Calculated properties

We ran PBEsol on orthorhombic Ga₃NAs₂ (space group No. 44) and found that its average volume per atom is 18 Å³ per atom.